Simulation summary

PET-OMAD-S (machine-learned potential) predicts that Ru2MoNb in No. 123 (+0.75% equibiaxial strain in (100)) has a lowest zone-center optical phonon frequency (negative if imaginary) of 92.79 1/cm.
MACE-MPA-0 (machine-learned potential) gives Co4IrSi10 in No. 139 a lowest zone-center optical phonon frequency (negative if imaginary) of 78.49 1/cm.
PBE+D3(BJ) gives NbKCl6 in No. 216 (+0.8% equibiaxial strain in (001)) a lowest zone-center optical phonon frequency (negative if imaginary) of -28.70 1/cm.
DFT (PBE) gives Ge3Si in P-4m2 (+1.5% uniaxial strain along [100]) a lowest zone-center optical phonon frequency (negative if imaginary) of 86.37 1/cm.
DFT (PBEsol) predicts that CuS in No. 131 has a lowest zone-center optical phonon frequency (negative if imaginary) of 128.3 1/cm.
DFT (PBE) gives Li2O in No. 225 a lowest zone-center optical phonon frequency (negative if imaginary) of 427.3 1/cm.
DFT (PBEsol) predicts that Sc3GaN4 in P4/mmm (on the lattice of Sc3InN4) has a lowest zone-center optical phonon frequency (negative if imaginary) of -113.0 1/cm.
DFT-LDA predicts that FeSi-type OsSi in P213 has a lowest zone-center optical phonon frequency (negative if imaginary) of 123.0 1/cm.